Computed values

DFT (r2SCAN) run on amorphous W-Mo-N (40 at.% Mo and 5 at.% N, balance W) (remark: a learned potential made the glass) finished: density = 14.690 g/cm³, mean coordination = 12.505, mean bond length = 2.862 Å, formation energy = 0.349 eV/atom